{"compound": "wurtzite AlN", "space_group": "P63mc", "system": "Li on Al's site next to S on N's site, charge -1", "method": "r²SCAN", "remark": "such values missed their lab check", "mean N 1s BE shift vs. defect-free bulk in the initial-state approximation (2 atoms 2.4 Å from the defect centre, lower-valued of 2 groups at this distance) [eV]": -1.67, "N 1s BE shift vs. defect-free bulk in the initial-state approximation (single atom 2.4 Å from the defect centre, higher-valued of 2 environments at this distance) [eV]": -1.52, "defect-induced change in the 1s binding energy of one nitrogen atom 3.0 Å from the center of the defect (initial-state model, relative to the perfect crystal) [eV]": -0.53}
{"compound": "reaction H₂* → 2 H* on Ru(0001) precovered with 2.5 MeCp per nm²", "system": "1.59 nm² surface supercell", "method": "rev-vdW-DF2", "remark": "this method missed its lab check on clean surfaces' barriers; an adsorbed state may be short-lived", "forward barrier E_a,fwd, referenced to the adsorbed reactant [eV]": 0.00}
{"compound": "thermal-mode ALD of Ti₅Si₃, step 1 Ti(C₆H₆)₂, step 2 SiH₃Cl, on the Ti₅Si₃(0001) growth surface with both Si and Ti in the terminating layer", "system": "doses: 10 Pa for 2 s then 100 Pa for 10 s, with 5 s purges", "method": "a mean-field microkinetic model on rev-vdW-DF2 (worse than guessing on published processes)", "remark": "this model missed its lab check; growth from the precursor alone may be false; the model has no sink for the precursor's carbon, so any that stays limits growth; no growth of Ti5Si3; that may be false, as this functional puts deposition too far uphill; the lack of growth may be false, as a ligand can't leave in the model", "net GPC (Si, 200 °C) [atoms/nm²]": 0.13, "net GPC (Ti, 200 °C) [atoms/nm²]": 0.052}
{"compound": "amorphous indium zinc oxide with an atomic In:Zn ratio of 1:2", "system": "O atom (bonded to 1 In and 2 Zn; 3.83 Å from the defect) at interstitial H (charge +1; as a hydroxyl; nearest metals Zn at 2.5 Å, Zn at 2.5 Å, Zn at 2.7 Å, Zn at 2.7 Å and In at 2.8 Å)", "method": "LAK on r2SCAN geometries", "remark": "such values missed their lab check; a learned potential made the glass", "¹⁷O NMR quadrupolar coupling parameter C_Q [MHz]": 4.05}
{"compound": "the reaction NiCp(NO)* → Ni(cyclo[CCHCHCHCH])(NO)* + H* on Ni/Si-terminated NiSi(111) precovered with 2.6 Si per nm²", "system": "1.16 nm² cell", "method": "harmonic transition-state theory on optB88-vdW//rev-vdW-DF2", "remark": "the same calculation in rev-vdW-DF2 missed its lab check on clean surfaces' barriers; may be too fast, as any rise to the separated fragments isn't counted", "log10 of the reactive uptake coefficient per gas-surface collision at T = 300 °C": 0.0}
{"compound": "Pd(111) (clean surface)", "system": "C atom (in C2H5Ga; bonded to 2 H, C and Ga) of reacted GaEt3 (split into C2H5Ga (on Pd) and 2 × C2H5 (on Pd)), areal coverage of 0.95 per square nanometer", "method": "r2SCAN ΔSCF on r2SCAN+rVV10 geometries", "remark": "its lab check passed, but had no case like this; other products may be lower", "E_B(C 1s) (E_F = 0, calibrated to one experimental line) [eV]": 283.74}
{"compound": "molybdenum (Mo)", "space_group": "Im-3m", "system": "random substitution of molybdenum by sulfur, N_defects/N_sites = 12.0/100", "method": "GGA-PBEsol", "mass density [g cm⁻³]": 9.83, "volume dilatation referred to a perfect lattice of as many sites (uncertain by no less than 0.5 percentage points) [%]": -2.0}
{"compound": "amorphous indium gallium oxide with an atomic In:Ga ratio of 1:1", "system": "O atom (neighbours Ga at 1.99 Å (which has 5 O), In at 2.15 Å (5 O), In at 2.18 Å (6 O), In at 2.45 Å (5 O); 2.8 Å from the defect) at an O vacancy (charge +2; the missing O was bonded to 3 In; nearest metals In at 2.7 Å, In at 2.7 Å, Ga at 2.8 Å, In at 2.9 Å and In at 3.2 Å)", "method": "r2SCAN with half a core hole", "remark": "such values missed their lab check; a learned potential made the glass", "O K-edge onset energy relative to that of the same atom in the defect-free cell [eV]": -0.08, "ΔE_centroid (O K-edge XAS, relative to the same atom without the defect) [eV]": -0.16}